revPBE run on beta-NaS finished: theoretical largest energy gap near the Fermi level = 1.342 eV, theoretical energy separation between the highest filled and lowest empty states = 1.342 eV
HSE06 run on AgI in I-4m2, Te on the I site, +3% biaxial strain in the (001) plane, 1/16 doping finished: theoretical largest energy gap near the Fermi level = 1.668 eV, theoretical energy separation between the highest filled and lowest empty states = 0.380 eV, maximum local spin moment = 0.280 μB; vs observed: undoped AgI (wurtzite, P63mc): band gap = 2.8 eV (300 K)
LDA run on BiSb3STe5 in R3m finished: theoretical largest energy gap near the Fermi level = 0.253 eV, theoretical energy separation between the highest filled and lowest empty states = 0.253 eV
PBE run on ordered Al0.75In0.25N in P-43m, Cd on the In site, site fraction 1/4 finished: theoretical largest energy gap near the Fermi level = 2.100 eV, theoretical energy separation between the highest filled and lowest empty states = 0.000 eV
PBE run on wurtzite ZnS, neutral S vacancy, supercell size: 36 atoms finished: theoretical largest energy gap near the Fermi level = 2.005 eV, theoretical energy separation between the highest filled and lowest empty states = 2.005 eV; vs observed: undoped ZnS (2H, P63mc): band gap = 3.91 eV (2 K, gap at Gamma)
RPBE run on Sr3Sc2Cu2O5S2 in I4/mmm, neutral Cu vacancy, supercell size: 28 atoms (remark: doubtful: the moment doesn't fit the electron count, so bands are partly filled on this k-mesh) finished: theoretical largest energy gap near the Fermi level = 2.679 eV, theoretical energy separation between the highest filled and lowest empty states = 0.000 eV; vs observed: Sr3Sc2Cu2O5S2 (I4/mmm): band gap = 3.14 eV (undoped)
rev-vdW-DF2 run on Mg3ICl5 in P31m, neutral Cu at an interstitial site, supercell size: 27 atoms finished: theoretical largest energy gap near the Fermi level = 1.483 eV, theoretical energy separation between the highest filled and lowest empty states = 0.181 eV
HSE06@PBE run on InAlO3 in R3c finished: theoretical largest energy gap near the Fermi level = 3.804 eV, theoretical energy separation between the highest filled and lowest empty states = 3.804 eV